Relaxed structures from a DFT study of these cases:
- an N vacancy with added 2 F near the interface of Si3N4 on the polar faces of GaN
- an N vacancy near the interface of Si3N4 on the polar faces of GaN

They can include metastable forms and reference structures, such as a clean host or a free molecule. Learned potentials proposed many of the starting structures, and made any amorphous part.

A periodic cell (F2Ga75H21N145Si50, charge +1), relaxed in HSE06:
293
Lattice="11.4786 0 0 -0.4415 11.4701 0 -0.2932 -0.2245 23.9293" pbc="T T T"
H 7.253 10.304 0.023
N 10.16 1.231 0.445
N 0.027 6.632 0.543
N 9.184 4.407 0.684
N 6.995 1.968 0.816
N 3.84 2.715 0.839
N 0.76 3.568 0.837
N 6.133 4.984 0.762
N 2.167 8.86 0.839
N 10.54 9.638 0.793
N 4.307 11.089 0.777
N 1.687 0.434 0.863
N 3.056 5.779 0.886
N 8.308 7.361 0.931
N 5.267 8.081 0.901
N 7.42 10.404 1.012
Ga 8.74 2.502 1.252
Ga 9.233 10.974 1.321
Ga 6.532 0.273 1.448
Ga 0.404 1.683 1.36
Ga 5.692 3.176 1.408
Ga 10.951 4.878 1.416
Ga 4.754 6.264 1.415
Ga 1.781 7.032 1.366
Ga 10.135 7.844 1.355
Ga 0.842 10.184 1.395
Ga 3.378 0.903 1.453
Ga 2.583 4.084 1.466
Ga 7.847 5.566 1.456
Ga 3.919 9.339 1.494
Ga 7.001 8.617 1.564
N 0.357 1.747 3.339
N 8.801 2.511 3.272
N 10.97 4.838 3.339
N 10.109 7.851 3.32
N 9.223 10.943 3.303
N 6.536 0.2 3.403
N 3.48 0.952 3.405
N 5.657 3.266 3.37
N 2.572 4.003 3.41
N 7.879 5.555 3.38
N 4.82 6.32 3.387
N 1.693 7.094 3.355
N 3.913 9.369 3.414
N 0.816 10.127 3.37
N 7.007 8.617 3.47
Ga 1.686 0.457 3.979
Ga 10.094 1.243 3.989
Ga 7.016 2.001 3.953
Ga 3.906 2.738 4.025
Ga 0.805 3.514 3.994
Ga 9.214 4.273 3.979
Ga 6.107 5.034 4.017
Ga 3.027 5.81 3.974
Ga -0.049 6.606 4.016
Ga 8.355 7.339 4.018
Ga 2.125 8.865 4.018
Ga 10.533 9.652 3.978
Ga 7.458 10.433 4.005
Ga 5.231 8.087 4.055
Ga 4.348 11.162 4.053
N 7.013 1.995 5.931
N 9.222 4.282 5.936
N 3.028 5.809 5.945
N 10.532 9.655 5.946
N 1.694 0.465 5.958
N 10.097 1.231 5.957
N 3.911 2.747 5.978
N 0.814 3.515 5.955
N 6.123 5.038 5.962
N -0.06 6.589 5.97
N 8.349 7.352 5.967
N 5.229 8.1 5.992
N 2.135 8.879 5.97
N 7.457 10.423 5.96
N 4.348 11.166 6
Ga 6.563 0.219 6.594
Ga 3.452 0.972 6.615
Ga 0.385 1.735 6.615
Ga 8.767 2.5 6.581
Ga 5.681 3.25 6.589
Ga 2.585 4.027 6.587
Ga 10.987 4.793 6.584
Ga 7.89 5.557 6.558
Ga 4.791 6.302 6.59
Ga 1.723 7.09 6.586
Ga 10.111 7.884 6.598
Ga 7.003 8.635 6.565
Ga 3.898 9.379 6.604
Ga 0.82 10.16 6.607
Ga 9.216 10.922 6.602
N 8.766 2.511 8.541
N 5.679 3.248 8.549
N 2.589 4.019 8.548
N 11.007 4.798 8.545
N 7.891 5.574 8.505
N 4.8 6.288 8.542
N 1.733 7.092 8.538
N 6.99 8.642 8.515
N 3.894 9.367 8.548
N 6.552 0.208 8.561
N 3.454 0.974 8.577
N 0.394 1.728 8.595
N 10.121 7.912 8.571
N 0.833 10.159 8.586
N 9.213 10.925 8.571
Ga 9.22 4.31 9.119
Ga -0.028 6.599 9.123
Ga 8.323 7.372 9.085
Ga 5.226 8.085 9.123
Ga 10.089 1.243 9.194
Ga 7.003 1.989 9.188
Ga 3.91 2.756 9.207
Ga 0.85 3.511 9.22
Ga 6.139 5.025 9.157
Ga 3.029 5.794 9.186
Ga 2.142 8.865 9.215
Ga 10.561 9.714 9.242
Ga 7.44 10.41 9.184
Ga 4.326 11.149 9.171
Ga 1.719 0.452 9.277
N 8.337 7.42 11.018
N 10.062 1.259 11.141
N 9.23 4.364 11.053
N 6.179 5 11.127
N 3.025 5.782 11.133
N -0.032 6.647 11.08
N 5.22 8.039 11.058
N 4.284 11.096 11.114
N 7.009 1.976 11.163
N 3.914 2.759 11.167
N 0.847 3.523 11.216
N 2.149 8.831 11.185
N 7.418 10.404 11.159
N 1.727 0.43 11.271
N 10.57 9.765 11.304
Ga 10.102 7.937 11.514
Ga 11.001 4.861 11.627
Ga 6.477 0.175 11.723
Ga 8.782 2.592 11.71
Ga 7.915 5.656 11.677
Ga 4.809 6.245 11.71
Ga 6.945 8.61 11.694
Ga 3.933 9.288 11.744
Ga 0.358 1.715 11.84
Ga 5.681 3.226 11.774
Ga 1.739 7.046 11.821
Ga 3.503 0.971 11.855
Ga 2.615 4.037 11.915
Ga 9.109 11.015 11.862
Ga 0.941 10.108 12.005
F 8.989 8.852 13.342
H 0.198 1.548 13.385
H 3.774 1.126 13.454
N 8.369 6.011 13.547
N 6.089 0.018 13.554
N 8.911 3.058 13.561
N 10.944 5.137 13.595
N 4.972 6.044 13.615
F 10.744 7.687 13.638
N 6.73 8.248 13.566
N 2.916 4.202 13.805
N 1.688 6.991 13.783
N 4.023 8.7 13.763
N 8.995 0.088 13.929
N 5.551 3.124 13.862
H 0.038 4.366 13.973
N 1.497 9.745 13.971
H 6.517 3.363 14.108
Si 9.24 4.671 14.083
Si 8.186 7.608 14.111
H 4.313 9.62 14.127
Si 5.352 7.561 14.232
Si 4.511 4.593 14.363
Si 0.173 6.581 14.383
H 0.458 2.59 14.521
Si 2.427 8.351 14.514
H 9.297 11.067 14.468
Si 5.546 1.335 14.573
Si 6.942 11.236 14.633
Si 8.795 1.788 14.711
N 0.554 3.342 15.207
N 7.217 1.423 15.281
Si 2.176 3.853 15.294
Si 0.871 10.579 15.258
N 1.508 0.786 15.501
N 9.237 4.394 15.739
N 10.649 10.644 15.676
N 8.495 7.927 15.787
N 4.637 0.439 15.908
N 10.063 1.848 15.91
N 3.374 2.705 15.859
N 5.678 7.641 15.929
N 6.583 10.191 15.916
N -0.333 6.736 16.025
N 4.683 4.805 16.089
Si 10.599 3.454 16.192
N 2.803 8.041 16.205
Si -0.127 0.806 16.273
Si 3.005 1.147 16.295
N 1.937 5.223 16.404
H 9.099 5.155 16.39
Si 7.024 8.609 16.431
Si 9.824 7.578 16.861
Si 4.375 7.925 16.948
N 1.276 10.024 16.898
Si 5.262 10.865 16.927
Si 4.523 3.319 17
H 6.4 2.037 17.066
Si 3.441 5.379 17.208
Si 0.501 5.697 17.214
Si -0.377 10.205 17.3
N 4.242 9.578 17.548
N 11.055 4.188 17.639
Si 2.501 9.168 17.614
N 5.677 2.334 17.725
H 6.809 6.04 17.821
N 2.563 1.346 17.932
N 10.305 8.898 17.915
N -0.165 0.32 17.994
N 9.396 6.43 18.048
N 4.057 6.677 18.115
N 7.088 8.761 18.14
N 6.842 0.113 18.174
N 3.481 3.99 18.206
H 2.013 0.613 18.351
N 0.604 6.729 18.603
H 8.71 2.133 18.723
Si 7.927 5.988 18.777
Si 7.366 10.355 18.874
Si 2.664 2.716 18.951
N 9.632 2.195 19.141
Si 10.048 3.871 19.079
Si 5.898 1.268 19.161
N 8.352 4.427 19.332
N 2.102 8.836 19.338
Si 10.357 0.675 19.429
Si 10.556 6.501 19.365
N 8.978 10.656 19.486
Si 10.105 9.282 19.624
Si 6.498 8.116 19.714
Si 4.272 6.264 19.837
N 4.977 -0.076 19.956
N 1.295 3.024 19.976
Si 1.599 7.259 19.958
N 3.819 2.279 20.118
N 10.92 4.973 20.082
N 5.422 4.893 20.177
N 7.498 6.85 20.229
N 2.559 5.853 20.284
N 9.887 7.76 20.3
N 4.893 7.916 20.267
N 6.637 9.743 20.308
N 6.401 2.476 20.363
Si 7.104 4.048 20.438
N 2.135 0.313 20.508
Si 1.12 4.652 20.623
N -0.033 9.882 20.569
Si 1.714 10.057 20.578
Si 3.77 0.719 20.804
Si 4.896 3.351 20.761
Si 4.78 9.733 20.8
N 10.988 0.922 21.141
Si 1.127 1.592 21.062
H -0.396 10.691 21.088
Si 8.687 7.36 21.463
H 0.139 8.219 21.502
N 0.687 7.361 21.556
N 3.139 9.883 21.666
Si 7.26 10.082 21.91
N 8.37 0.267 22.148
N 7.361 4.303 22.172
N 0.765 4.826 22.327
N 8.195 8.729 22.31
N 4.516 3.624 22.415
N 9.541 6.022 22.359
N 5.53 10.139 22.395
H 7.565 0.811 22.474
N 4.071 0.931 22.477
Si 9.804 1.249 22.51
N 1.672 2.297 22.542
N 10.118 3.025 22.523
H 5.48 6.111 22.56
Si -0.174 6.232 22.65
Si 8.967 4.391 22.838
Si 5.783 4.716 22.941
Si 3.426 2.399 23.049
Si 0.374 3.347 23.047
Si 4.055 10.823 22.957
H 1.929 8.637 23.749
H 10.18 9.398 23.704
H 5.016 7.911 23.813
H 7.966 7.295 23.851

A periodic cell (F2Ga75H21N145Si50, charge +1), relaxed in HSE06:
293
Lattice="11.4786 0 0 -0.4415 11.4701 0 -0.2932 -0.2245 23.9293" pbc="T T T"
H 7.252 10.301 0.021
N 10.16 1.231 0.443
N 0.026 6.633 0.542
N 9.183 4.408 0.683
N 6.994 1.968 0.81
N 3.839 2.715 0.839
N 0.76 3.568 0.836
N 6.132 4.984 0.764
N 2.166 8.859 0.839
N 10.538 9.638 0.793
N 4.306 11.087 0.774
N 1.686 0.434 0.856
N 3.055 5.778 0.882
N 8.307 7.361 0.93
N 5.266 8.08 0.901
N 7.419 10.403 1.009
Ga 8.736 2.503 1.255
Ga 9.231 10.973 1.323
Ga 6.532 0.273 1.448
Ga 0.404 1.681 1.361
Ga 5.692 3.174 1.41
Ga 10.95 4.877 1.418
Ga 4.752 6.264 1.419
Ga 1.781 7.032 1.369
Ga 10.134 7.845 1.358
Ga 0.841 10.185 1.397
Ga 3.376 0.902 1.454
Ga 2.583 4.085 1.468
Ga 7.846 5.566 1.46
Ga 3.917 9.338 1.495
Ga 7 8.617 1.565
N 0.355 1.746 3.337
N 8.798 2.511 3.27
N 10.968 4.838 3.339
N 10.107 7.851 3.32
N 9.22 10.943 3.301
N 6.535 0.2 3.4
N 3.478 0.951 3.404
N 5.656 3.265 3.369
N 2.571 4.003 3.409
N 7.878 5.555 3.382
N 4.817 6.32 3.388
N 1.691 7.093 3.355
N 3.911 9.368 3.414
N 0.814 10.127 3.369
N 7.005 8.616 3.469
Ga 1.684 0.456 3.982
Ga 10.091 1.242 3.99
Ga 7.014 2 3.957
Ga 3.905 2.737 4.025
Ga 0.803 3.513 3.996
Ga 9.212 4.272 3.982
Ga 6.105 5.032 4.019
Ga 3.025 5.809 3.977
Ga -0.051 6.606 4.019
Ga 8.353 7.339 4.022
Ga 2.123 8.865 4.02
Ga 10.53 9.652 3.98
Ga 7.456 10.433 4.007
Ga 5.23 8.086 4.057
Ga 4.347 11.161 4.054
N 7.011 1.993 5.931
N 9.219 4.281 5.937
N 3.025 5.808 5.946
N 10.528 9.654 5.944
N 1.691 0.464 5.957
N 10.093 1.23 5.954
N 3.909 2.747 5.976
N 0.811 3.515 5.953
N 6.12 5.036 5.962
N -0.064 6.59 5.97
N 8.346 7.352 5.969
N 5.227 8.1 5.992
N 2.132 8.878 5.97
N 7.454 10.422 5.958
N 4.347 11.165 5.998
Ga 6.562 0.217 6.599
Ga 3.45 0.97 6.614
Ga 0.379 1.734 6.616
Ga 8.765 2.497 6.586
Ga 5.679 3.248 6.591
Ga 2.582 4.025 6.588
Ga 10.984 4.793 6.585
Ga 7.886 5.556 6.56
Ga 4.788 6.301 6.592
Ga 1.719 7.088 6.587
Ga 10.108 7.885 6.604
Ga 7.001 8.637 6.571
Ga 3.896 9.379 6.605
Ga 0.814 10.158 6.608
Ga 9.212 10.922 6.606
N 8.763 2.508 8.543
N 5.676 3.245 8.549
N 2.586 4.017 8.547
N 11.002 4.798 8.545
N 7.886 5.572 8.505
N 4.797 6.287 8.542
N 1.729 7.089 8.537
N 6.988 8.645 8.518
N 3.891 9.366 8.547
N 6.551 0.206 8.562
N 3.452 0.972 8.571
N 0.386 1.729 8.59
N 10.117 7.914 8.575
N 0.824 10.155 8.584
N 9.207 10.925 8.569
Ga 9.215 4.306 9.12
Ga -0.034 6.6 9.124
Ga 8.318 7.371 9.085
Ga 5.224 8.085 9.123
Ga 10.085 1.237 9.208
Ga 7 1.986 9.195
Ga 3.907 2.752 9.208
Ga 0.846 3.509 9.219
Ga 6.136 5.022 9.159
Ga 3.026 5.792 9.186
Ga 2.138 8.863 9.208
Ga 7.441 10.413 9.204
Ga 4.325 11.15 9.173
Ga 1.713 0.452 9.263
Ga 10.549 9.723 9.257
N 8.33 7.415 11.017
N 10.061 1.254 11.146
N 9.226 4.362 11.053
N 6.174 4.996 11.129
N 3.022 5.779 11.133
N -0.039 6.648 11.083
N 5.216 8.036 11.058
N 4.279 11.097 11.11
N 1.715 0.427 11.243
N 7.005 1.974 11.167
N 3.91 2.755 11.166
N 0.844 3.524 11.214
N 2.146 8.827 11.179
N 7.416 10.406 11.169
N 10.554 9.772 11.314
Ga 10.094 7.944 11.505
Ga 10.995 4.859 11.623
Ga 6.473 0.173 11.741
Ga 8.783 2.583 11.714
Ga 7.912 5.651 11.674
Ga 4.806 6.242 11.708
Ga 6.944 8.615 11.689
Ga 3.931 9.292 11.732
Ga 0.352 1.71 11.829
Ga 5.676 3.218 11.774
Ga 1.734 7.043 11.814
Ga 3.485 0.962 11.857
Ga 2.613 4.031 11.912
Ga 0.925 10.109 11.959
Ga 9.082 11.045 11.985
F 8.998 8.827 13.339
H 3.642 1.091 13.441
H 0.24 1.549 13.382
N 8.371 5.998 13.546
N 6.045 0.01 13.569
N 8.939 3.048 13.561
N 10.949 5.134 13.597
N 4.971 6.038 13.615
N 6.734 8.241 13.563
F 10.762 7.693 13.657
N 2.913 4.199 13.808
N 1.697 6.979 13.783
N 4.029 8.694 13.76
N 8.96 0.106 13.854
N 5.552 3.115 13.877
H 0.045 4.361 13.956
N 1.505 9.73 13.958
H 6.519 3.362 14.111
Si 9.241 4.656 14.082
Si 8.186 7.593 14.104
H 4.323 9.619 14.11
Si 5.356 7.555 14.227
Si 4.511 4.588 14.363
Si 0.181 6.573 14.384
H 0.449 2.603 14.504
Si 2.44 8.335 14.504
Si 5.61 1.335 14.605
Si 8.83 1.706 14.641
Si 6.979 11.227 14.578
H 9.838 10.512 15.117
N 0.556 3.321 15.225
Si 0.938 10.575 15.243
N 7.247 1.409 15.29
Si 2.174 3.854 15.296
N 1.527 0.766 15.529
N 9.232 4.4 15.741
N 10.681 10.655 15.677
N 8.507 7.939 15.78
N 4.652 0.454 15.922
N 10.07 1.833 15.903
N 3.369 2.715 15.871
N 5.685 7.637 15.926
N 6.594 10.194 15.896
N -0.331 6.732 16.028
N 4.682 4.812 16.091
Si 10.581 3.451 16.186
N 2.807 8.041 16.203
Si -0.082 0.873 16.297
Si 3.038 1.156 16.308
N 1.933 5.223 16.407
H 9.109 5.167 16.385
Si 7.026 8.619 16.418
Si 9.822 7.563 16.857
Si 4.384 7.927 16.943
N 1.265 10.011 16.884
Si 5.284 10.867 16.911
Si 4.529 3.331 17.005
H 6.41 2.051 17.065
Si 3.438 5.386 17.206
Si 0.496 5.691 17.215
Si -0.354 10.205 17.352
N 4.244 9.585 17.534
N 11.047 4.183 17.636
Si 2.51 9.164 17.605
N 5.687 2.348 17.726
H 6.806 6.038 17.818
N 2.571 1.352 17.938
N 10.29 8.905 17.905
N -0.153 0.324 17.99
N 9.393 6.43 18.051
N 4.056 6.683 18.114
N 7.089 8.765 18.132
N 6.847 0.117 18.17
N 3.485 4 18.211
H 2.088 0.598 18.398
N 0.598 6.731 18.602
H 8.737 2.122 18.652
Si 7.922 5.985 18.777
Si 7.364 10.357 18.868
Si 2.669 2.727 18.954
N 9.631 2.191 19.129
Si 10.045 3.87 19.077
Si 5.905 1.272 19.156
N 8.351 4.427 19.333
N 2.098 8.841 19.326
Si 10.355 0.68 19.438
Si 10.553 6.497 19.367
N 8.981 10.661 19.476
Si 10.093 9.28 19.629
Si 6.498 8.12 19.707
Si 4.273 6.266 19.835
N 4.978 -0.071 19.95
N 1.294 3.028 19.974
Si 1.596 7.261 19.953
N 3.815 2.284 20.124
N 10.918 4.97 20.08
N 5.422 4.895 20.176
N 7.497 6.853 20.225
N 2.557 5.858 20.281
N 9.885 7.759 20.298
N 4.894 7.921 20.261
N 6.641 9.746 20.303
N 6.399 2.476 20.365
Si 7.105 4.046 20.439
N 2.136 0.314 20.503
N -0.033 9.889 20.549
Si 1.119 4.654 20.625
Si 1.718 10.059 20.574
Si 3.773 0.723 20.804
Si 4.897 3.354 20.764
Si 4.781 9.737 20.795
N 10.99 0.926 21.136
Si 1.13 1.597 21.061
H -0.395 10.697 21.071
Si 8.684 7.359 21.463
H 0.133 8.219 21.498
N 0.685 7.365 21.552
N 3.139 9.884 21.659
Si 7.259 10.085 21.908
N 8.37 0.27 22.142
N 7.362 4.304 22.172
N 0.764 4.828 22.326
N 8.198 8.734 22.304
N 4.518 3.626 22.417
N 9.54 6.024 22.357
N 5.529 10.142 22.389
H 7.564 0.816 22.464
N 4.071 0.931 22.475
Si 9.802 1.252 22.515
N 1.673 2.3 22.54
N 10.119 3.026 22.52
H 5.483 6.111 22.56
Si -0.175 6.234 22.653
Si 8.966 4.392 22.84
Si 5.784 4.717 22.945
Si 3.427 2.4 23.05
Si 0.375 3.349 23.047
Si 4.055 10.823 22.957
H 1.927 8.636 23.749
H 10.178 9.398 23.704
H 5.014 7.907 23.813
H 7.964 7.291 23.851
